First-principles data

a-GaZnO (Ga:Zn = 1:5), Zn atom (bonded to 4 O; 3.40 Å from the defect) at an O vacancy (charge +2; the missing O was bonded to 4 Zn; nearest metals Zn at 2.1 Å, Zn at 2.4 Å, Zn at 2.5 Å, Zn at 2.5 Å and Zn at 3.0 Å) | HSE06 on r2SCAN geometries (remark: such values missed their lab check; a learned potential made the glass) | quadrupole coupling C_Q of ⁶⁷Zn: -17.6 MHz
a-GaZnO (Ga:Zn = 1:2), Zn atom (neighbours O at 1.89, 1.95 and 2.09 Å; H at 1.61 Å; nearest metal Zn at 2.89 Å; 1.61 Å from the defect) at interstitial H (charge -1; as H on metal; nearest metals Zn at 1.6 Å, Zn at 1.6 Å, Ga at 3.0 Å, Zn at 3.5 Å and Zn at 3.6 Å) | HSE06 on r2SCAN geometries (remark: such values missed their lab check; a learned potential made the glass; usually not the lowest form at this charge; includes a lasting rearrangement of the glass) | quadrupole coupling C_Q of ⁶⁷Zn: 24.0 MHz | field-gradient asymmetry η: 0.52
amorphous In-Ga-Zn oxide (In:Ga:Zn = 3:1:1), Zn atom (bonded to 4 O at 1.89 to 2.10 Å), defect-free, quenched sample 5 | HSE06 on r2SCAN geometries (remark: such values missed their lab check; a learned potential made the glass; the sign means little, as η is near 1) | quadrupole coupling C_Q of ⁶⁷Zn: 31.4 MHz
a-GaZnO (Ga:Zn = 1:1), Zn atom (bonded to 5 O at 1.95 to 2.27 Å), pristine structure from quench run 7 | HSE06 on r2SCAN geometries (remark: such values missed their lab check; a learned potential made the glass) | quadrupole coupling C_Q of ⁶⁷Zn: -19.3 MHz
a-InZnO (In:Zn = 1:5), Zn atom (bonded to 4 O; 2.40 Å from the defect) at interstitial H (charge -1; as a hydroxyl; nearest metals Zn at 2.4 Å, Zn at 2.4 Å, In at 2.6 Å, Zn at 2.7 Å and In at 2.9 Å) | LAK on r2SCAN geometries (remark: such values missed their lab check; a learned potential made the glass; it may ionize in a larger cell; metals trap two of the electrons, and in HSE06 such forms are almost never as stable as charge +1; the sign means little, as η is near 1) | quadrupole coupling C_Q of ⁶⁷Zn: -12.1 MHz
amorphous phase of In-Ga-Zn-O with 1:3:6 cation stoichiometry, Zn atom (bonded to 4 O at 1.85 to 2.11 Å), pristine structure from quench run 6 | r2SCAN (remark: such values missed their lab check; a learned potential made the glass; the sign means little, as η is near 1) | quadrupole coupling C_Q of ⁶⁷Zn: -27.3 MHz | field-gradient asymmetry η: 0.90
amorphous phase of In-Ga-Zn-O with 5:1:3 cation stoichiometry, Zn atom (bonded to 4 O; 3.78 Å from the defect) at an O vacancy holding one H (charge -1; as H on metal; the missing O was bonded to 2 In and 2 Zn; nearest metals Zn at 1.7 Å, Zn at 2.0 Å, In at 2.3 Å, In at 2.4 Å and Ga at 3.5 Å) | HSE06 on r2SCAN geometries (remark: such values missed their lab check; a learned potential made the glass; it may ionize in a larger cell; metals trap two of the electrons, and in HSE06 such forms are almost never as stable as charge +1) | quadrupole coupling C_Q of ⁶⁷Zn: -35.7 MHz
amorphous phase of In-Ga-Zn-O with 1:4:1 cation stoichiometry, Zn atom (bonded to 4 O; 3.87 Å from the defect) at an O vacancy (charge 0; the missing O was bonded to 1 In and 2 Ga; nearest metals In at 1.2 Å, Ga at 1.6 Å, Ga at 3.2 Å, Ga at 3.3 Å and Ga at 3.4 Å) | r2SCAN (remark: such values missed their lab check; a learned potential made the glass; includes a lasting rearrangement of the glass) | quadrupole coupling C_Q of ⁶⁷Zn: 27.8 MHz | field-gradient asymmetry η: 0.83
amorphous In-Ga-Zn oxide (In:Ga:Zn = 2:3:1), Zn atom (bonded to 4 O; 2.79 Å from the defect) at an O vacancy holding one H (charge -1; as H on metal; the missing O was bonded to 1 In and 2 Ga; nearest metals In at 1.8 Å, Ga at 1.8 Å, Ga at 2.4 Å, Zn at 2.8 Å and In at 2.9 Å) | HSE06 on r2SCAN geometries (remark: such values missed their lab check; a learned potential made the glass; metals trap two of the electrons, and in HSE06 such forms are almost never as stable as charge +1) | quadrupole coupling C_Q of ⁶⁷Zn: 21.3 MHz
amorphous phase of In-Ga-Zn-O with 1:1:4 cation stoichiometry, Zn atom (bonded to 5 O; 3.77 Å from the defect) at an O vacancy with one H 3.4 Å away (charge -1; as H on metal; the missing O was bonded to 1 Ga and 2 Zn; the metals nearest to the vacant site are Zn at 1.6 Å, Zn at 1.7 Å, Zn at 2.1 Å, Zn at 2.2 Å and Zn at 3.3 Å) | r2SCAN (remark: such values missed their lab check; a learned potential made the glass; it may ionize in a larger cell; metals trap two of the electrons, and in HSE06 such forms are almost never as stable as charge +1; includes a lasting rearrangement of the glass) | quadrupole coupling C_Q of ⁶⁷Zn: 19.1 MHz | field-gradient asymmetry η: 0.31
a-InZnO (In:Zn = 5:1), Zn atom (bonded to 5 O at 1.99 to 2.39 Å), pristine structure from quench run 4 | r2SCAN (remark: such values missed their lab check; a learned potential made the glass; the sign means little, as η is near 1) | quadrupole coupling C_Q of ⁶⁷Zn: 16.6 MHz | field-gradient asymmetry η: 0.91
amorphous In-Zn oxide (In:Zn = 2:1), Zn atom (bonded to 5 O; 2.81 Å from the defect) at interstitial H (charge -1; as a hydroxyl; nearest metals Zn at 2.4 Å, In at 2.5 Å, Zn at 2.8 Å, Zn at 2.8 Å and Zn at 2.9 Å) | HSE06 on r2SCAN geometries (remark: such values missed their lab check; a learned potential made the glass; it may ionize in a larger cell; metals trap two of the electrons, and in HSE06 such forms are almost never as stable as charge +1; includes a lasting rearrangement of the glass) | quadrupole coupling C_Q of ⁶⁷Zn: -23.5 MHz
InGaZnO4 quenched into the amorphous state at 3 K ps⁻¹, Zn atom (neighbours O at 2.02, 2.06, 2.07 and 2.12 Å; H at 1.72 Å; nearest metal Zn at 2.82 Å; 1.72 Å from the defect) at an O vacancy with one H 4.4 Å away (charge +1; as H on metal; the missing O was bonded to 2 Ga and 1 Zn; the metals nearest to the vacant site are Ga at 1.8 Å, Ga at 2.0 Å, Zn at 2.7 Å, Zn at 2.9 Å and Zn at 3.2 Å) | r2SCAN (remark: such values missed their lab check; a learned potential made the glass) | quadrupole coupling C_Q of ⁶⁷Zn: 17.3 MHz | field-gradient asymmetry η: 0.23
a-InZnO (In:Zn = 1:3), Zn atom (bonded to 4 O at 1.93 to 2.01 Å), pristine structure from quench run 7 | r2SCAN (remark: such values missed their lab check; a learned potential made the glass; the sign means little, as η is near 1) | quadrupole coupling C_Q of ⁶⁷Zn: -15.5 MHz | field-gradient asymmetry η: 0.92
amorphous phase of In-Ga-Zn-O with 3:2:1 cation stoichiometry, Zn atom (bonded to 4 O; 2.57 Å from the defect) at interstitial H (charge -1; as a hydroxyl; nearest metals Ga at 2.3 Å, Ga at 2.6 Å, Zn at 2.6 Å, Ga at 2.7 Å and In at 2.9 Å) | LAK on r2SCAN geometries (remark: such values missed their lab check; a learned potential made the glass; it may ionize in a larger cell; metals trap two of the electrons, and in HSE06 such forms are almost never as stable as charge +1) | quadrupole coupling C_Q of ⁶⁷Zn: 22.3 MHz
a-GaZnO (Ga:Zn = 2:1), Zn atom (bonded to 4 O; 2.31 Å from the defect) at interstitial H (charge -1; as a hydroxyl; nearest metals Zn at 2.3 Å, Ga at 2.4 Å, Zn at 2.9 Å, Ga at 2.9 Å and Ga at 3.1 Å) | HSE06 on r2SCAN geometries (remark: such values missed their lab check; a learned potential made the glass; metals trap two of the electrons; includes a lasting rearrangement of the glass) | quadrupole coupling C_Q of ⁶⁷Zn: -8.9 MHz